Compound	Symmetry	Case	Method	Remark	Result
tetragonal Sr₂Mg₂SiGe	P4mm	neutral strontium monovacancy (V_Sr) (next to 4 Ge, 4 Mg and 1 Si), calculated in a cell of 24 atoms	PBEsol	-	density of states within about 0.4 eV of the Fermi level 0.353 states/eV per atom
BaZn2Sb2	P-3m1	(11-20) surface, 4.5 Å film	PBEsol	-	surface energy 0.4 J/m²
Zr6PtPd	I4/mmm	(100) surface, 11.7 Å film	LDA	-	work function 3.5 eV
rhombohedral MoAl₅	R3̄c	substitutional zirconium on the molybdenum site (Zr_Mo), 1 of 8 replaced	PET-OMat-S (machine-learned potential)	-	substitution energy 0.3 eV
monoclinic SnSe₃	P2₁/m	-	PET-MAD-S 1.6 (machine-learned potential)	-	formation energy -0.2 eV per atom
monoclinic Sc₄AsTe₄	C2/m	neutral tellurium monovacancy (V_Te) (5-fold site), 27-atom cell, chemical potentials of the pure elements	LDA	doubtful: it includes the strain energy of another functional's geometry	formation energy 3.8 eV
orthorhombic LiFePO₄	Cmcm	neutral phosphorus on the lithium site (P_Li), calculated in a cell of 28 atoms	r2SCAN	-	theoretical widest gap near the Fermi level 0.262 eV; theoretical gap between filled and empty levels 0.191 eV
monoclinic In₃Al₄P₆As	Cm	substitutional lead on the aluminum site (Pb_Al) (site 3 of 4), 1 of 12 replaced	PBEsol	-	substitution energy 2.1 eV
orthorhombic RbLi₂Br₃	Immm	-	HSE06+BSE	-	refractive index at 589 nm with excitons 1.889
tetragonal Mg₅Y(101) surface	P4/mmm	13.3 Å thick film	HSE06	-	density of states within about 0.2 eV of the Fermi level 0.575 states/eV per atom
In5GaP3As3	Pm	Cd substituting for In (site 2 of 5), 1 in 10	BLYP	doubtful	net spin moment of the cell 0.353 μB; largest spin moment on one atom 0.042 μB
CaLa2ZrO6	P21/c	(010) surface, 6.0 Å film	MACE-MPA-0 (machine-learned potential)	-	surface energy 0.9 J/m²
cubic Mn₂Rh₆B(111) surface	Fm3̄m	8.9 Å thick film	PBEsol	-	work function 5.1 eV
orthorhombic AgF₃	Pnma	-	SOGGA	doubtful: it includes the strain energy of another functional's geometry	formation energy -1.0 eV per atom
rhombohedral Ga₅PAs₃Sb(112̄0) surface	R3m	6.1 Å thick film	GAM	-	ionization potential 5.0 eV
M-GdNbO₄	-	substitutional iridium on the niobium site (Ir_Nb), 1 of 4 replaced	HSE06	-	theoretical gap between filled and empty levels 1.571 eV; net spin moment of the cell 30 μB; largest spin moment on one atom 6.944 μB